At the MN15 level, a neutral Vac_Zn center (site 1 of 2) in MgCd2ZnO4 (Cm) (32 atoms per supercell) (remark: doubtful) shows a theoretical largest energy gap near the Fermi level of 2.256 eV. According to r2SCAN, the (101) Sc3ZnAl2 surface (P4/mmm) (12.5-Å-thick slab) has a theoretical band gap of 0.00 eV. At the HSE06 level, HgZn3Se3Te (P3m1) shows a theoretical largest energy gap near the Fermi level of 0.338 eV and a theoretical E_LUMO − E_HOMO of 0.338 eV. At the r2SCAN level, Sr3Au2SnPb3 (Cm) shows a theoretical band gap of 0.00 eV. At the PBEsol level, a Bi_Se center (next to 3 Mg and 1 Zn) in MgCd2ZnSe4 (P3m1) (site fraction 1/16) (remark: doubtful: the moment doesn't fit the electron count, so bands are partly filled on this k-mesh) shows a total spin magnetic moment of the cell of 0.778 μ_B and a largest local magnetic moment (spin contribution) of 0.258 μ_B. At the HSE06+D3(BJ) level, a 2D sheet of TaWS2Se2 (Cm) (3 monolayers) shows a density of electronic states g(E) within roughly 0.2 eV on either side of the Fermi level of 0.320 states/eV per atom. At the GAM level, the (100) surface of InGaNSb (Pmn21) (9.6 Å film) shows a theoretical band gap of 0.38 eV. According to PBEsol, Li8O2BrCl3 (Amm2) has a volume of 13.4 Å³/atom. At the PBEsol+SOC level, a neutral Vac_Cl center in H6CoN2Cl2 (Imma) (44 atoms per supercell) (remark: doubtful: the moment doesn't fit the electron count, so bands are partly filled on this k-mesh) shows a total spin magnetic moment of the cell of 5.444 μ_B, a largest local magnetic moment (spin contribution) of 1.990 μ_B and a largest orbital moment magnitude on any atom of 0.192 μ_B. According to HSE06, the (100) cesium tetrabromogallate surface (Pnma) (6.1-Å-thick slab) has an ionization energy of 7.81 eV. According to HSE06, a neutral Vac_Sn center (site 3 of 4) in Sr3Cu2Sn7 (P2/m) (24 atoms per supercell) has a density of electronic states g(E) within roughly 0.4 eV on either side of the Fermi level of 0.326 states/eV per atom. At the WC level, the (010) BaAg5Zn2 surface (Immm) (3.8-Å-thick slab) shows a theoretical band gap of 0.00 eV. According to HSE12s+SOC, the (100) Sr2HfS4 surface (Pbam) (14.6-Å-thick slab) has an ionization energy of 5.80 eV. According to LDA, the (010) surface of InGeTe3 (P21/m) (10.6 Å film) has a work function φ of 5.20 eV. According to PBEsol, CsTl2NbTe2Se2 (Fmm2) has a formation enthalpy of -0.59 eV atom⁻¹. At the PBEsol level, a neutral Co_i center in CaRuCoSi2 (I-4m2) (25-atom supercell, elemental reference states) shows a defect formation energy of 1.60 eV. At the MACE-MPA-0 (machine-learned potential) level, a neutral Bi vacancy (site 2 of 3) in Ba5Bi3O (Fmmm) (36-atom cell, from the pure elements) shows a defect formation energy of 1.44 eV. According to r²SCAN-L, the (10-10) surface of Mg3ZnAl3Ge2 (P-62m) (17.5 Å film) has a theoretical band gap of 0.00 eV. At the r2SCAN level, Nb3GeC (Cmcm) shows a calculated density of 8.184 g/cm3, an average nearest-neighbor distance ⟨dNN⟩ of 2.283 Å, a lattice parameter along the a axis of 3.344 Å, a cell length b of 10.55 Å, a c-axis lattice parameter of 8.358 Å and a Ge–neighbour distance averaged over the 8 closest atoms of 2.694 Å. According to r2SCAN, a Ru_Co center in Co3Si (P63/mmc) (site fraction 1/18) has a lattice parameter along the a axis of 4.920 Å, a c-axis lattice parameter of 3.932 Å, an average distance from the dopant site to its 12 nearest neighbors of 2.489 Å and a ΔV_atom/V_atom of 1.973 %. At the r²SCAN+rVV10 level, a neutral Vac_In center in MnAgIn2Se4 (I-42m) (32-atom supercell, elemental reference states) shows a defect formation energy of -0.55 eV. At the r²SCAN+rVV10 level, a sheet of ZrSnS2Se2 (C2/m) (1 layer) shows a theoretical direct gap Eg,dir of 1.188 eV. At the PBEsol level, the (100) surface of Bi2CuO4 (I4/mmm) (7.8 Å film) shows a density of electronic states g(E) within roughly 0.2 eV on either side of the Fermi level of 0.434 states/eV per atom. At the r2SCAN level, Th2Zn17-type Y2Co17 shows a lattice parameter along the a axis of 8.266 Å and a c-axis lattice parameter of 12.11 Å. Experiment gives Y2Co17 (R-3m) a = 8.34, c = 12.19 Å (Th2Zn17 type). At the PBEsol+DMFT level, the (001) NaRuPb2O6 surface (P21/c) (12.1-Å-thick slab) shows a maximum long-time d-shell magnetic moment in the paramagnetic phase of 1.313 μ_B and a largest equal-time local magnetic moment of any d shell of 1.979 μ_B. At the optB86b-vdW level, LaIr2GeP (Cmme) shows a density of electronic states g(E) within roughly 0.4 eV on either side of the Fermi level of 0.560 states/eV per atom. At the r2SCAN level, Mn substituting for Cu in Cu6SnWSe8 (F-43m) (1 in 24) shows a total spin magnetic moment of the cell of 4 μ_B and a largest local magnetic moment (spin contribution) of 3.989 μ_B. At the PBEsol level, YNi4Sb2 (P42/mnm) shows a density of electronic states g(E) within roughly 0.4 eV on either side of the Fermi level of 0.764 states/eV per atom, a Hill shear modulus of 51.83 GPa, a VRH Young's modulus of 138.3 GPa, a single-crystal elastic constant C11 of 170.9 GPa, a single-crystal elastic constant C12 of 111.9 GPa and a single-crystal elastic constant C13 of 117.3 GPa. According to LDA, Hg2Mg2BeSe3Te2 (Cm) (remark: doubtful: it includes the strain energy of another functional's geometry) has a Hg2Be3Se3Te2–Hg2Mg3Se3Te2 mixing energy (Cm endmembers as reference) of 25.22 meV per atom. At the r²SCAN+SOC level, a neutral Ga_i center in Sr2Ag3GaAl4 (P-4m2) (30 atoms per supercell) shows a density of electronic states g(E) within roughly 0.4 eV on either side of the Fermi level of 0.380 states/eV per atom. According to r²SCAN-L, MgHfCuZn (F-43m) has a theoretical band gap of 0.00 eV. According to r²SCAN+SOC, a Na_Nb center in NbAu2 (P6/mmm) (site fraction 1/9) has a density of electronic states g(E) within roughly 0.4 eV on either side of the Fermi level of 0.380 states/eV per atom.